Computed values

Sc6MnIn2 intermetallic in P-62m by DFT (r2SCAN) → mean spins by Hirshfeld partitioning (Mn) 3.54 μB
SrCa2LaPt intermetallic in P4/mmm, neutral calcium vacancy defect (VCa), Ca-rich by DFT (r2SCAN) → unrelaxed E_form 2.24 eV
yttrium mercury technetium oxide (YHgTc2O8) in P-3m1 by r²SCAN+rVV10 → principal EFG component V_zz at the Hg site -1.75 ×10²¹ V/m², (V_xx − V_yy)/V_zz at the Hg site 0.00, unsigned quadrupole coupling constant (QCC) of Hg 16.3 MHz, position of the highest-frequency peak in the mercury NQR spectrum 8.17 MHz
yttrium monosilicide–InAlP2(001) interface by DFT (r2SCAN) → areal energy density of the interface -1.17 J/m²
copper vanadium oxide (Cu3VO6) in Cmc21, at 300 K by DFT (r2SCAN) → Γ_4ph as a percentage of Γ_total for heat-carrying phonons 24, percent of lattice heat conduction due to interband phonon tunneling 18
Ba8IrAu2 intermetallic in C2/m by r²SCAN+rVV10 → ω_p 1.75 eV, rms electron group velocity at E_F 2.76 ×10⁵ m/s, ρ_0λ product 47.3 ×10⁻¹⁶ Ω m², min. plasma freq. 1.66 eV, maximum plasma frequency 1.88 eV, resistivity scaling figure of merit ρλ for the best axis 42.2 ×10⁻¹⁶ Ω m²
HfNiPt6 intermetallic in P4/mmm by r²SCAN + SOC → MAE/V -0.95 MJ/m³, magnetocrystalline anisotropy (MCA) -0.73 meV per magnetic atom
NbRu2Au intermetallic in P4/mmm, 197Au Mössbauer spectrum by DFT (r2SCAN) → Au Mössbauer ΔE_Q -0.03 mm/s